Simulation summary

With HSE06, we obtain for K2HgSnSe4 in I-42m a magnetic moment of 0.00 Bohr magnetons per atom.
With r2SCAN+U, we obtain for AgNiPt2O6 in Immm a magnetic moment of 0.10 Bohr magnetons per atom.
With r2SCAN+U, we obtain for Mg7Mn2O9 in P-31m a magnetic moment of 0.00 Bohr magnetons per atom.
Calculations on K2MoCl6 in P4/mnc with r2SCAN+U+rVV10 yield a magnetic moment of 0.00 Bohr magnetons per atom.